Relaxed structures from a DFT study of Sb on Sn's site next to Zn on Sn's site in SnO2 (P42/mnm)

They can include metastable forms and reference structures, such as a clean host or a free molecule. Learned potentials proposed many of the starting structures, and made any amorphous part.

A periodic cell (O80SbSn38Zn, charge +1, net moment 2 μB), relaxed in HSE06:
120
Lattice="9.5091 -4.7546 -6.3757 -4.7546 -9.5091 6.3757 -9.5091 4.7546 -6.3757" pbc="T T T"
O 0.953 -0.917 -11.279
O 1.453 -3.277 -9.576
Zn -0.005 -0.269 -9.62
O -3.273 1.44 -9.553
O -1.526 -1.481 -9.549
O -3.846 -5.69 -7.962
O -0.919 -3.843 -7.964
O 3.828 -3.826 -7.976
Sn -2.387 -2.401 -7.98
Sn 2.369 -2.354 -7.972
O -3.841 -0.939 -7.956
O 0.955 -0.907 -7.952
O -5.655 0.923 -7.978
O -3.32 -8.072 -6.378
O -1.453 -6.204 -6.4
O 3.293 -6.21 -6.377
Sn -4.765 -4.755 -6.378
Sn 4.745 -4.75 -6.38
Sn 0.021 -4.74 -6.379
O -3.294 -3.315 -6.368
O 1.471 -3.296 -6.361
O 6.194 -3.29 -6.38
O -6.218 -1.459 -6.376
O -1.456 -1.441 -6.39
Sn 0.088 -0.082 -6.354
Sn -4.759 -0.007 -6.375
O -8.019 1.438 -6.389
O -3.293 1.454 -6.39
Sb -4.751 -9.502 -6.332
O -5.649 -8.602 -4.869
O -0.966 -8.588 -4.762
O 3.817 -8.602 -4.79
Sn -7.103 -7.164 -4.785
Sn -2.34 -7.085 -4.823
Sn 2.378 -7.13 -4.781
Sn 7.13 -7.13 -4.76
O -3.846 -5.716 -4.766
O 0.91 -5.678 -4.777
O 5.671 -5.682 -4.797
O -5.675 -3.84 -4.78
O -0.924 -3.833 -4.782
O 3.845 -3.842 -4.766
Sn -7.134 -2.375 -4.781
Sn -2.374 -2.368 -4.788
Sn 2.409 -2.393 -4.77
O -8.58 -0.914 -4.776
O -3.827 -0.92 -4.781
O -5.664 0.924 -4.782
Sn -7.12 2.381 -4.792
O 0.955 -0.94 -4.732
O -1.453 -10.954 -3.202
Sn 0.014 -9.521 -3.191
Sn 4.738 -9.517 -3.188
O -3.358 -8.061 -3.175
O 1.445 -8.053 -3.191
O 6.184 -8.09 -3.19
O -6.186 -6.237 -3.176
O -1.466 -6.211 -3.19
O 3.295 -6.215 -3.186
Sn 4.773 -4.779 -3.184
Sn -9.526 -4.728 -3.201
Sn -4.759 -4.741 -3.186
Sn 0.009 -4.738 -3.186
O -8.056 -3.294 -3.188
O -3.29 -3.302 -3.19
O 1.457 -3.282 -3.169
O -6.2 -1.466 -3.187
O -1.445 -1.453 -3.18
O -10.97 -1.449 -3.197
Sn -9.506 0.015 -3.191
Sn -4.755 0 -3.186
Sn -0.003 -0.001 -3.174
O -3.271 1.438 -3.185
Sn 2.367 -11.883 -1.585
O 0.921 -10.427 -1.596
O -5.698 -8.563 -1.565
O -0.946 -8.595 -1.607
O 3.817 -8.598 -1.593
Sn -7.213 -7.055 -1.599
Sn 2.371 -7.135 -1.594
O -3.831 -5.705 -1.609
O 0.902 -5.688 -1.596
O -8.613 -5.626 -1.599
O -10.45 -3.818 -1.592
O -5.676 -3.84 -1.588
O -0.923 -3.832 -1.589
Sn -11.892 -2.365 -1.613
Sn -7.136 -2.37 -1.594
Sn -2.375 -2.373 -1.594
Sn 2.402 -2.379 -1.585
O -8.583 -0.914 -1.599
O -3.826 -0.92 -1.59
Sn -2.31 -7.081 -1.543
O 0.908 -0.891 -1.521
O -1.437 -10.971 0.013
O 3.287 -10.953 -0.003
Sn 0.01 -9.524 0.008
O 1.444 -8.053 0.001
O -3.314 -8.031 -0.017
O -10.929 -6.218 -0.008
O -6.204 -6.221 -0.019
O -1.441 -6.188 0.036
Sn -4.75 -4.753 0
Sn -9.525 -4.731 0.008
Sn 0.023 -4.738 0.007
O -8.072 -3.285 0.002
O -3.28 -3.294 0.001
O -1.415 -1.424 -0.002
O 0.933 -10.437 1.611
O -5.648 -8.612 1.581
O -0.939 -8.584 1.581
Sn -7.114 -7.153 1.585
Sn -2.392 -7.129 1.602
O -8.577 -5.671 1.584
O -3.848 -5.687 1.587
O -0.91 -3.819 1.587
O -1.459 -10.949 3.204
O -3.312 -8.059 3.193
O -6.199 -6.243 3.192
O -5.65 -8.606 4.852

A periodic cell (O80SbSn38Zn, net moment 1 μB), relaxed in HSE06:
120
Lattice="9.5091 -4.7546 -6.3757 -4.7546 -9.5091 6.3757 -9.5091 4.7546 -6.3757" pbc="T T T"
O 0.938 -0.938 -11.297
O 1.456 -3.301 -9.576
Zn 0.118 -0.118 -9.613
O -3.276 1.451 -9.555
O -1.462 -1.449 -9.55
O -3.839 -5.681 -7.964
O -0.924 -3.856 -7.96
O 3.827 -3.828 -7.974
Sn -2.351 -2.371 -7.993
Sn 2.357 -2.365 -7.967
O -3.827 -0.925 -7.961
O -5.656 0.92 -7.978
O 0.94 -0.941 -7.926
O -3.335 -8.087 -6.387
O -1.482 -6.235 -6.351
O 3.298 -6.21 -6.376
Sn -0.007 -4.771 -6.369
Sn -4.755 -4.736 -6.378
Sn 4.749 -4.75 -6.38
O -3.289 -3.288 -6.387
O 1.465 -3.324 -6.359
O 6.192 -3.284 -6.385
O -6.213 -1.459 -6.378
O -1.46 -1.428 -6.381
Sn -4.755 -0.005 -6.377
O -8.029 1.417 -6.388
O -3.288 1.457 -6.391
Sb -4.755 -9.506 -6.339
Sn 0.087 -0.087 -6.348
O -5.662 -8.599 -4.892
O -0.937 -8.592 -4.779
O 3.826 -8.595 -4.787
Sn -7.099 -7.159 -4.79
Sn 2.376 -7.133 -4.78
O -3.843 -5.669 -4.791
O 0.922 -5.677 -4.777
O 5.685 -5.668 -4.794
O -5.672 -3.825 -4.775
O -0.917 -3.82 -4.784
O 3.846 -3.845 -4.766
Sn -7.133 -2.378 -4.782
Sn -2.377 -2.37 -4.789
Sn 2.397 -2.407 -4.771
O -8.596 -0.933 -4.782
O -3.829 -0.916 -4.78
O -5.665 0.925 -4.786
Sn -7.135 2.375 -4.795
Sn -2.42 -7.154 -4.746
Sn 7.166 -7.099 -4.749
O 0.95 -0.949 -4.725
O -1.46 -10.973 -3.201
Sn -0.01 -9.517 -3.19
Sn 4.757 -9.506 -3.189
O 1.452 -8.06 -3.192
O 6.202 -8.066 -3.192
O -3.318 -8.036 -3.172
O -6.201 -6.221 -3.18
O -1.45 -6.196 -3.189
O 3.304 -6.217 -3.187
Sn -4.747 -4.755 -3.187
Sn -0.007 -4.754 -3.186
Sn 4.777 -4.774 -3.185
Sn -9.533 -4.734 -3.201
O -8.06 -3.297 -3.188
O -3.294 -3.293 -3.191
O 1.453 -3.298 -3.169
O -10.972 -1.454 -3.196
O -6.212 -1.451 -3.188
O -1.45 -1.447 -3.181
Sn -9.509 0.005 -3.191
Sn -4.757 0.007 -3.187
O -3.267 1.439 -3.187
Sn 2.372 -11.875 -1.589
O 0.922 -10.435 -1.604
O -5.7 -8.561 -1.557
O -0.913 -8.601 -1.585
O 3.826 -8.59 -1.599
Sn -2.385 -7.156 -1.617
Sn -7.203 -7.05 -1.6
Sn 2.37 -7.137 -1.596
O -3.825 -5.657 -1.587
O 0.916 -5.684 -1.596
O -8.616 -5.631 -1.598
O -10.45 -3.823 -1.592
O -5.675 -3.826 -1.595
O -0.916 -3.819 -1.588
Sn -11.888 -2.363 -1.595
Sn -7.135 -2.374 -1.595
Sn -2.378 -2.376 -1.595
Sn 2.389 -2.392 -1.584
O -8.6 -0.933 -1.594
O -3.827 -0.917 -1.594
O 0.902 -0.899 -1.529
O -1.439 -10.985 0.019
O 3.287 -10.939 -0.008
Sn 0.01 -9.528 0.003
O 1.458 -8.062 0.003
O -3.332 -8.044 -0.007
O -10.934 -6.229 -0.013
O -6.203 -6.207 -0.017
O -1.467 -6.22 -0.013
Sn -0.004 -4.768 -0.003
Sn -9.526 -4.735 0.012
Sn -4.738 -4.734 -0.001
O -8.06 -3.294 0
O -3.274 -3.266 0.018
O -1.417 -1.417 -0.014
O 0.929 -10.439 1.61
O -5.651 -8.61 1.585
O -0.939 -8.589 1.581
Sn -7.11 -7.143 1.585
Sn -2.387 -7.126 1.584
O -8.576 -5.68 1.589
O -3.84 -5.677 1.588
O -0.915 -3.832 1.583
O -1.465 -10.96 3.204
Sn -4.756 -9.504 3.201
O -3.306 -8.053 3.193
O -6.186 -6.237 3.19
O -5.655 -8.605 4.845

A periodic cell (O80SbSn38Zn, charge -1), relaxed in HSE06:
120
Lattice="9.5091 -4.7546 -6.3757 -4.7546 -9.5091 6.3757 -9.5091 4.7546 -6.3757" pbc="T T T"
Sb 0 0 -12.71
O 0.918 -0.922 -11.279
O 1.453 -3.304 -9.578
O -1.47 -1.468 -9.57
O -3.297 1.462 -9.578
Zn -0.001 0 -9.536
O -3.833 -5.693 -7.965
O -0.93 -3.856 -7.962
O 3.81 -3.818 -7.975
Sn -2.348 -2.345 -7.99
Sn 2.336 -2.343 -7.969
O -3.844 -0.916 -7.962
O -5.677 0.917 -7.98
O 0.934 -0.94 -7.927
O -3.33 -8.092 -6.391
O -1.475 -6.239 -6.36
O 3.291 -6.205 -6.377
Sn -0.009 -4.766 -6.372
Sn -4.747 -4.741 -6.381
Sn 4.731 -4.733 -6.38
O -3.299 -3.289 -6.394
O 1.465 -3.331 -6.363
O 6.184 -3.279 -6.39
O -6.213 -1.453 -6.376
O -1.466 -1.459 -6.361
Sn -4.758 0.011 -6.373
Sn 0 0 -6.427
O -8.043 1.428 -6.388
O -3.323 1.476 -6.361
O -5.673 -8.586 -4.903
O -0.914 -8.595 -4.802
O 3.834 -8.584 -4.779
Sn -7.107 -7.151 -4.792
Sn -2.399 -7.159 -4.752
Sn 2.377 -7.131 -4.78
Sn 7.152 -7.104 -4.752
O -3.831 -5.668 -4.795
O 0.92 -5.678 -4.779
O 5.668 -5.667 -4.802
O -5.668 -3.821 -4.781
O -0.929 -3.833 -4.783
O 3.82 -3.832 -4.769
Sn -7.132 -2.377 -4.782
Sn -2.386 -2.373 -4.791
Sn 2.365 -2.374 -4.783
O -8.597 -0.933 -4.781
O -3.844 -0.916 -4.773
O 0.916 -0.92 -4.777
O -5.69 0.93 -4.783
Sn -7.158 2.397 -4.792
O -1.458 -10.97 -3.203
Sn -0.019 -9.507 -3.191
Sn 4.764 -9.51 -3.186
O 1.452 -8.053 -3.189
O 6.195 -8.065 -3.183
O -3.285 -8.04 -3.195
O -6.208 -6.205 -3.202
O -1.442 -6.198 -3.183
O 3.302 -6.21 -3.189
Sn -9.494 -4.773 -3.187
Sn -4.753 -4.764 -3.191
Sn -0.011 -4.753 -3.186
Sn 4.772 -4.756 -3.191
O -8.047 -3.306 -3.188
O -3.3 -3.295 -3.192
O 1.433 -3.28 -3.177
O -10.965 -1.459 -3.192
O -6.218 -1.448 -3.188
O -1.458 -1.448 -3.182
Sn -9.512 0.01 -3.191
Sn -4.77 0.019 -3.187
Sn 0 0 -3.198
O -3.28 1.447 -3.177
Sn 2.372 -11.873 -1.587
O 0.922 -10.426 -1.604
O -5.689 -8.568 -1.551
O -0.912 -8.592 -1.586
O 3.826 -8.591 -1.598
Sn -7.091 -7.165 -1.593
Sn -2.407 -7.163 -1.615
Sn 2.377 -7.131 -1.596
O -8.566 -5.69 -1.599
O -3.826 -5.652 -1.586
O 0.927 -5.671 -1.598
O -10.424 -3.842 -1.593
O -5.663 -3.817 -1.595
O -0.922 -3.815 -1.589
Sn -11.877 -2.382 -1.597
Sn -7.132 -2.377 -1.595
Sn -2.388 -2.371 -1.597
Sn 2.382 -2.389 -1.587
O -8.602 -0.937 -1.595
O -3.841 -0.912 -1.593
O 0.898 -0.9 -1.536
O -1.432 -10.985 0.015
O 3.288 -10.936 -0.012
Sn 0.003 -9.519 0.003
O 1.458 -8.055 0
O -3.29 -8.049 0.015
O -10.94 -6.229 -0.014
O -6.22 -6.177 0.013
O -1.457 -6.219 -0.018
Sn -9.487 -4.775 -0.004
Sn -0.008 -4.767 -0.005
Sn -4.747 -4.743 0.004
O -8.047 -3.303 -0.001
O -3.281 -3.269 0.016
O -1.426 -1.417 -0.016
O 0.934 -10.438 1.593
O -5.672 -8.588 1.599
O -0.912 -8.592 1.603
Sn -7.12 -7.134 1.592
Sn -2.37 -7.135 1.585
O -8.576 -5.676 1.607
O -3.827 -5.675 1.593
O -0.925 -3.841 1.581
O -1.475 -10.955 3.199
O -3.298 -8.06 3.194
O -6.189 -6.228 3.198
O -5.653 -8.608 4.84

A periodic cell (O80SbSn38Zn, charge +1, net moment 2 μB), relaxed in DD-r2SCAN (24.3% exact exchange):
120
Lattice="9.4416 -4.7208 -6.343 -4.7208 -9.4416 6.343 -9.4416 4.7208 -6.343" pbc="T T T"
O 0.947 -0.912 -11.225
Zn -0.002 -0.264 -9.572
O 1.439 -3.256 -9.528
O -1.513 -1.465 -9.501
O -3.254 1.429 -9.504
O -3.819 -5.65 -7.922
O -0.916 -3.813 -7.923
O 3.798 -3.796 -7.936
Sn -2.37 -2.381 -7.94
Sn 2.352 -2.339 -7.932
O -3.813 -0.933 -7.916
O 0.949 -0.904 -7.912
O -5.619 0.92 -7.938
O -1.442 -6.157 -6.369
O -1.445 -1.426 -6.358
O -7.966 1.427 -6.357
O -3.271 1.442 -6.36
Sb -4.718 -9.434 -6.3
O -3.3 -8.016 -6.347
O 3.27 -6.162 -6.345
Sn -4.732 -4.719 -6.346
Sn 0.019 -4.706 -6.347
Sn 4.71 -4.715 -6.348
O -3.274 -3.292 -6.337
O 1.457 -3.274 -6.329
O 6.148 -3.268 -6.348
O -6.174 -1.445 -6.344
Sn 0.087 -0.082 -6.323
Sn -4.726 -0.005 -6.344
O -5.61 -8.537 -4.846
O 3.786 -8.538 -4.767
Sn -7.055 -7.112 -4.761
Sn 2.359 -7.079 -4.757
Sn -2.326 -7.033 -4.801
O 0.903 -5.64 -4.753
O 5.631 -5.643 -4.774
O -5.639 -3.809 -4.757
O -0.921 -3.804 -4.759
Sn -7.085 -2.357 -4.758
Sn -2.359 -2.351 -4.764
O -8.519 -0.909 -4.753
O -3.799 -0.914 -4.758
O -5.626 0.921 -4.758
Sn -7.071 2.364 -4.768
O -0.964 -8.526 -4.737
Sn 7.08 -7.076 -4.737
O -3.82 -5.677 -4.743
O 3.815 -3.812 -4.742
Sn 2.39 -2.375 -4.746
O 0.948 -0.934 -4.708
O -1.443 -10.873 -3.186
Sn 0.013 -9.454 -3.175
Sn 4.703 -9.448 -3.173
O -3.339 -8.013 -3.16
O 1.431 -7.996 -3.176
O 6.138 -8.032 -3.175
O -6.142 -6.189 -3.16
O -1.458 -6.167 -3.175
O 3.272 -6.168 -3.171
Sn -9.461 -4.693 -3.186
Sn -4.728 -4.706 -3.171
Sn 0.006 -4.704 -3.17
Sn 4.738 -4.744 -3.169
O -8.003 -3.271 -3.173
O -3.271 -3.28 -3.175
O 1.442 -3.26 -3.153
O -6.155 -1.453 -3.172
O -10.892 -1.436 -3.182
O -1.435 -1.44 -3.164
Sn -9.44 0.016 -3.175
Sn -4.722 0.001 -3.17
Sn -0.006 0 -3.159
O -3.25 1.426 -3.169
Sn 2.35 -11.8 -1.577
O 0.915 -10.354 -1.589
O -5.658 -8.501 -1.563
O -0.944 -8.533 -1.6
O 3.787 -8.534 -1.586
Sn 2.353 -7.083 -1.587
Sn -7.163 -7.004 -1.592
O -3.804 -5.666 -1.603
O 0.894 -5.65 -1.589
O -8.553 -5.586 -1.591
O -10.38 -3.788 -1.584
O -5.64 -3.809 -1.581
O -0.921 -3.804 -1.582
Sn -7.087 -2.353 -1.587
Sn -2.361 -2.357 -1.586
Sn 2.382 -2.36 -1.578
Sn -11.809 -2.347 -1.607
O -8.522 -0.908 -1.592
O -3.798 -0.915 -1.583
Sn -2.296 -7.029 -1.535
O 0.902 -0.885 -1.513
O -1.427 -10.892 0.012
O 3.264 -10.873 -0.004
Sn 0.008 -9.456 0.006
O -3.295 -7.975 -0.018
O 1.43 -7.997 0
O -10.852 -6.172 -0.009
O -6.159 -6.174 -0.021
O -1.431 -6.141 0.036
Sn -9.46 -4.696 0.008
Sn -4.717 -4.718 -0.001
Sn 0.021 -4.704 0.006
O -8.019 -3.262 0.002
O -3.26 -3.272 0.001
O -1.404 -1.41 -0.004
O 0.927 -10.365 1.602
O -5.611 -8.548 1.571
O -0.936 -8.521 1.571
Sn -7.065 -7.101 1.575
Sn -2.377 -7.078 1.593
O -8.515 -5.632 1.574
O -3.821 -5.648 1.578
O -0.907 -3.788 1.577
O -1.45 -10.868 3.186
O -3.292 -8.002 3.176
O -6.154 -6.197 3.174
O -5.612 -8.543 4.828

A periodic cell (O80SbSn38Zn, net moment 1 μB), relaxed in DD-r2SCAN (24.3% exact exchange):
120
Lattice="9.4416 -4.7208 -6.343 -4.7208 -9.4416 6.343 -9.4416 4.7208 -6.343" pbc="T T T"
O 0.931 -0.931 -11.242
Zn 0.115 -0.116 -9.564
O 1.442 -3.278 -9.527
O -1.449 -1.431 -9.501
O -3.257 1.441 -9.504
Sn -2.335 -2.35 -7.951
O -3.812 -5.639 -7.923
O -0.921 -3.825 -7.919
O 3.797 -3.797 -7.933
Sn 2.339 -2.348 -7.926
O -3.799 -0.917 -7.919
O 0.934 -0.935 -7.884
O -5.62 0.918 -7.937
O -3.316 -8.03 -6.355
O -3.27 -3.263 -6.354
O 6.144 -3.26 -6.352
O -7.976 1.406 -6.355
O -3.268 1.447 -6.359
Sb -4.723 -9.436 -6.306
O -1.472 -6.187 -6.317
O 3.274 -6.162 -6.343
Sn -4.723 -4.7 -6.345
Sn -0.01 -4.736 -6.335
Sn 4.714 -4.714 -6.347
O 1.45 -3.301 -6.326
O -6.169 -1.444 -6.345
O -1.45 -1.413 -6.347
Sn 0.085 -0.085 -6.315
Sn -4.723 -0.002 -6.344
O -5.627 -8.533 -4.869
O -0.936 -8.528 -4.754
O 3.795 -8.529 -4.762
Sn -7.052 -7.105 -4.764
Sn 2.357 -7.08 -4.755
O -3.817 -5.629 -4.767
O 0.915 -5.636 -4.751
O 5.645 -5.628 -4.77
O -0.915 -3.789 -4.759
Sn -7.085 -2.358 -4.757
Sn -2.362 -2.351 -4.764
O -8.536 -0.926 -4.757
O -3.802 -0.909 -4.755
O -5.628 0.923 -4.761
Sn -7.086 2.36 -4.77
Sn -2.407 -7.104 -4.721
Sn 7.116 -7.044 -4.725
O -5.636 -3.794 -4.75
O 3.815 -3.815 -4.741
Sn 2.377 -2.389 -4.746
O 0.942 -0.942 -4.7
O -1.449 -10.892 -3.184
Sn -0.012 -9.447 -3.173
Sn 4.722 -9.435 -3.173
O -3.303 -7.982 -3.156
O 1.437 -8.003 -3.175
O 6.156 -8.006 -3.175
O -6.158 -6.172 -3.163
O -1.443 -6.15 -3.173
O 3.281 -6.169 -3.17
Sn -9.468 -4.698 -3.184
Sn -4.715 -4.72 -3.17
Sn -0.01 -4.719 -3.169
Sn 4.742 -4.738 -3.168
O -8.007 -3.273 -3.172
O -3.275 -3.269 -3.175
O 1.438 -3.274 -3.152
O -10.894 -1.439 -3.18
O -6.168 -1.437 -3.171
O -1.44 -1.432 -3.164
Sn -9.444 0.007 -3.174
Sn -4.724 0.009 -3.17
O -3.247 1.429 -3.17
Sn 2.355 -11.79 -1.58
O 0.915 -10.361 -1.596
O -5.663 -8.498 -1.551
O -0.912 -8.536 -1.576
O 3.795 -8.524 -1.591
Sn -2.373 -7.105 -1.608
Sn 2.351 -7.084 -1.587
Sn -7.155 -6.997 -1.591
O -8.556 -5.589 -1.589
O -3.798 -5.618 -1.578
O 0.909 -5.644 -1.588
O -10.38 -3.792 -1.583
O -5.638 -3.795 -1.586
O -0.915 -3.789 -1.58
Sn -7.086 -2.355 -1.586
Sn -2.364 -2.358 -1.587
Sn 2.368 -2.372 -1.575
Sn -11.806 -2.343 -1.586
O -8.539 -0.927 -1.585
O -3.8 -0.911 -1.585
O 0.895 -0.893 -1.52
O -1.428 -10.904 0.019
O 3.263 -10.857 -0.007
Sn 0.008 -9.459 0.003
O -3.314 -7.986 -0.005
O 1.444 -8.005 0.003
O -10.858 -6.181 -0.012
O -6.159 -6.159 -0.018
O -1.458 -6.172 -0.014
Sn -9.461 -4.699 0.012
Sn -4.706 -4.698 -0.001
Sn -0.007 -4.733 -0.003
O -8.007 -3.27 0.001
O -3.255 -3.243 0.019
O -1.407 -1.403 -0.015
O 0.923 -10.365 1.602
O -5.615 -8.544 1.577
O -0.936 -8.525 1.573
Sn -7.061 -7.09 1.577
Sn -2.373 -7.073 1.576
O -8.515 -5.639 1.582
O -3.812 -5.636 1.581
O -0.913 -3.8 1.575
O -1.456 -10.879 3.188
Sn -4.724 -9.434 3.185
O -3.287 -7.996 3.178
O -6.141 -6.189 3.174
O -5.618 -8.541 4.822

A periodic cell (O80SbSn38Zn, charge -1), relaxed in DD-r2SCAN (24.3% exact exchange):
120
Lattice="9.4416 -4.7208 -6.343 -4.7208 -9.4416 6.343 -9.4416 4.7208 -6.343" pbc="T T T"
Sb -0.001 0 -12.646
O 0.913 -0.918 -11.224
O 1.441 -3.284 -9.529
O -1.454 -1.452 -9.523
Zn -0.001 0 -9.488
O -3.277 1.45 -9.53
Sn -2.328 -2.325 -7.95
O -3.803 -5.654 -7.925
O -0.925 -3.826 -7.922
O 3.782 -3.79 -7.935
Sn 2.321 -2.329 -7.929
O -3.814 -0.911 -7.921
O 0.93 -0.936 -7.886
O -5.64 0.912 -7.94
O -3.308 -8.036 -6.361
O -3.276 -3.266 -6.362
O 6.139 -3.257 -6.358
Sn -0.001 0 -6.395
O -7.989 1.415 -6.356
O -1.463 -6.193 -6.327
O 3.269 -6.159 -6.345
Sn -4.713 -4.707 -6.349
Sn -0.01 -4.733 -6.34
Sn 4.698 -4.7 -6.347
O 1.452 -3.311 -6.331
O -6.168 -1.441 -6.344
O -1.452 -1.446 -6.327
Sn -4.725 0.011 -6.341
O -3.302 1.465 -6.329
O -5.635 -8.523 -4.882
O -0.91 -8.533 -4.779
O 3.806 -8.521 -4.755
Sn -7.057 -7.099 -4.767
Sn 2.36 -7.081 -4.756
O -3.802 -5.63 -4.772
O 0.914 -5.641 -4.755
O 5.63 -5.629 -4.779
O -5.629 -3.791 -4.757
O -0.925 -3.805 -4.759
Sn -7.082 -2.36 -4.758
Sn -2.369 -2.357 -4.767
Sn 2.347 -2.359 -4.76
O -8.535 -0.929 -4.757
O 0.911 -0.916 -4.753
O -5.651 0.925 -4.759
Sn -7.106 2.379 -4.767
Sn -2.385 -7.111 -4.728
Sn 7.104 -7.051 -4.728
O 3.791 -3.804 -4.744
O -3.815 -0.912 -4.749
O -1.445 -10.891 -3.187
Sn -0.019 -9.439 -3.175
Sn 4.732 -9.441 -3.17
O -3.268 -7.989 -3.18
O 1.439 -7.998 -3.174
O 6.153 -8.007 -3.168
O -6.163 -6.157 -3.186
O -1.433 -6.155 -3.168
O 3.281 -6.164 -3.174
Sn -9.428 -4.739 -3.171
Sn -4.718 -4.73 -3.175
Sn -0.012 -4.721 -3.17
Sn 4.738 -4.723 -3.175
O -7.992 -3.285 -3.172
O -3.278 -3.274 -3.176
O 1.42 -3.259 -3.162
O -10.885 -1.446 -3.176
O -6.172 -1.436 -3.172
O -1.446 -1.436 -3.165
Sn -9.445 0.01 -3.175
Sn -4.736 0.019 -3.171
Sn -0.001 0 -3.182
O -3.258 1.435 -3.161
Sn 2.357 -11.79 -1.58
O 0.918 -10.354 -1.597
O -0.908 -8.53 -1.578
O 3.798 -8.528 -1.591
Sn -7.043 -7.112 -1.586
Sn -2.394 -7.116 -1.607
Sn 2.36 -7.081 -1.589
O -8.504 -5.651 -1.592
O -3.797 -5.615 -1.579
O 0.922 -5.634 -1.591
O -10.352 -3.813 -1.585
O -5.624 -3.787 -1.588
O -0.919 -3.788 -1.582
Sn -11.792 -2.365 -1.589
Sn -7.082 -2.36 -1.588
Sn -2.372 -2.355 -1.589
Sn 2.363 -2.372 -1.58
O -8.54 -0.933 -1.588
O -3.812 -0.907 -1.585
O -5.652 -8.505 -1.543
O 0.892 -0.895 -1.527
O -1.42 -10.906 0.014
O 3.267 -10.856 -0.013
Sn 0.003 -9.452 0.002
O -3.27 -7.995 0.016
O 1.446 -8.001 -0.001
O -10.861 -6.184 -0.015
O -1.446 -6.175 -0.019
O -6.174 -6.13 0.012
Sn -9.42 -4.741 -0.004
Sn -4.712 -4.708 0.003
Sn -0.009 -4.735 -0.006
O -7.991 -3.282 -0.002
O -3.259 -3.248 0.016
O -1.414 -1.405 -0.018
O 0.929 -10.366 1.585
O -5.634 -8.526 1.59
O -0.907 -8.529 1.594
Sn -7.069 -7.083 1.583
Sn -2.353 -7.084 1.576
O -8.513 -5.637 1.599
O -3.797 -5.637 1.584
O -0.921 -3.811 1.571
O -1.464 -10.876 3.182
O -3.276 -8.005 3.178
O -6.142 -6.182 3.181
O -5.614 -8.546 4.816

A periodic cell (O80SbSn38Zn, charge +1, net moment 2 μB), relaxed in HSEsol:
120
Lattice="9.4363 -4.7181 -6.3447 -4.7181 -9.4363 6.3447 -9.4363 4.7181 -6.3447" pbc="T T T"
O 0.946 -0.905 -11.218
Zn -0.004 -0.246 -9.573
O 1.439 -3.253 -9.53
O -1.508 -1.459 -9.502
O -3.251 1.428 -9.508
O -3.816 -5.646 -7.925
O -0.916 -3.813 -7.926
O 3.795 -3.795 -7.938
Sn -2.368 -2.379 -7.943
Sn 2.349 -2.335 -7.936
O -3.814 -0.932 -7.918
O 0.95 -0.891 -7.923
O -5.616 0.918 -7.94
O -1.443 -6.157 -6.367
O -1.445 -1.427 -6.361
O -7.963 1.429 -6.358
O -3.269 1.441 -6.36
Sb -4.716 -9.428 -6.302
O -3.297 -8.01 -6.349
O 3.267 -6.161 -6.347
Sn -4.728 -4.717 -6.347
Sn 0.017 -4.704 -6.348
Sn 4.707 -4.712 -6.35
O -3.27 -3.289 -6.339
O 1.453 -3.268 -6.333
O 6.145 -3.265 -6.35
O -6.171 -1.446 -6.346
Sn 0.084 -0.078 -6.328
Sn -4.725 -0.005 -6.345
O -5.607 -8.535 -4.841
O 3.785 -8.535 -4.768
Sn -7.051 -7.108 -4.762
Sn 2.358 -7.075 -4.759
Sn -2.327 -7.036 -4.797
O 0.902 -5.635 -4.755
O 5.627 -5.638 -4.775
O -5.634 -3.808 -4.759
O -0.921 -3.802 -4.76
Sn -7.082 -2.356 -4.759
Sn -2.358 -2.349 -4.765
O -8.516 -0.908 -4.754
O -3.798 -0.912 -4.759
O -5.624 0.918 -4.76
Sn -7.069 2.364 -4.769
O -0.962 -8.526 -4.739
Sn 7.078 -7.07 -4.737
O -3.819 -5.673 -4.743
O 3.812 -3.812 -4.744
Sn 2.387 -2.373 -4.748
O 0.946 -0.931 -4.713
O -1.439 -10.872 -3.187
Sn 0.014 -9.45 -3.177
Sn 4.701 -9.442 -3.174
O -3.347 -7.996 -3.159
O 1.431 -7.991 -3.177
O 6.137 -8.024 -3.177
O -6.14 -6.187 -3.161
O -1.456 -6.165 -3.176
O 3.269 -6.166 -3.172
Sn -9.455 -4.692 -3.186
Sn -4.725 -4.703 -3.171
Sn 0.005 -4.702 -3.171
Sn 4.735 -4.742 -3.17
O -7.997 -3.269 -3.173
O -3.268 -3.277 -3.176
O 1.441 -3.256 -3.155
O -6.153 -1.454 -3.173
O -10.885 -1.437 -3.183
O -1.434 -1.441 -3.165
Sn -9.435 0.015 -3.176
Sn -4.721 0.001 -3.171
Sn -0.005 0 -3.161
O -3.247 1.426 -3.17
Sn 2.35 -11.793 -1.578
O 0.915 -10.348 -1.589
O -5.652 -8.496 -1.566
O -0.942 -8.532 -1.601
O 3.786 -8.53 -1.587
Sn 2.351 -7.08 -1.587
Sn -7.156 -7.005 -1.592
O -3.802 -5.66 -1.603
O -8.547 -5.585 -1.592
O 0.893 -5.646 -1.59
O -10.372 -3.789 -1.585
O -5.636 -3.808 -1.581
O -0.921 -3.803 -1.582
Sn -7.083 -2.352 -1.587
Sn -2.36 -2.355 -1.587
Sn 2.38 -2.359 -1.579
Sn -11.801 -2.346 -1.606
O -8.519 -0.908 -1.592
O -3.797 -0.913 -1.583
Sn -2.297 -7.031 -1.54
O 0.901 -0.885 -1.514
O -1.428 -10.887 0.011
O 3.263 -10.869 -0.004
Sn 0.009 -9.451 0.006
O -3.294 -7.968 -0.018
O 1.43 -7.992 0
O -10.847 -6.17 -0.009
O -6.153 -6.175 -0.021
O -1.432 -6.141 0.033
Sn -9.453 -4.696 0.007
Sn -4.713 -4.715 0
Sn 0.02 -4.702 0.005
O -8.013 -3.26 0.002
O -3.256 -3.268 0.002
O -1.404 -1.412 -0.003
O 0.925 -10.359 1.602
O -5.607 -8.545 1.571
O -0.934 -8.519 1.571
Sn -7.06 -7.098 1.576
Sn -2.375 -7.074 1.593
O -8.508 -5.628 1.574
O -3.818 -5.643 1.58
O -0.906 -3.787 1.578
O -1.451 -10.863 3.186
O -3.288 -7.997 3.177
O -6.15 -6.195 3.175
O -5.609 -8.539 4.828
